Crystal; Symmetry; Case; Method; Result; observed
rhombohedral BaAl2O(BO3)2; R32; -; r2SCAN meta-GGA; "max. EO coefficient rij 1.34 pm/V; maximum n³r 5.15 pm/V; largest electro-optic n³r normalised to the permittivity along the field 0.83 pm/V"; -
TaCl4; C2/m; -; r2SCAN+rVV10; ΔHf -1.63 eV atom⁻¹; formation enthalpy -705 kJ/mol (monoclinic, 298 K)
rhombohedral double perovskite Ba2BiSbO6; -; negative charge carriers (e⁻); r2SCAN with spin–orbit coupling; "largest ratio of power factor to scattering time at room temperature 9.5 ×10¹⁰ W/(m K² s); largest ratio of power factor to scattering time at 600 K 31 ×10¹⁰ W/(m K² s); largest ratio of power factor to scattering time at 900 K 53 ×10¹⁰ W/(m K² s)"; -
SiSe; Cmc21; -; r2SCAN and r2SCAN+rVV10; "electronic dielectric constant 7.65; ionic permittivity 2.81; index of refraction (n) 2.77; birefringence Δn 0.534; sub-bandgap reflectance 0.220; optical polarizability 8.03 Å³ per formula unit"; -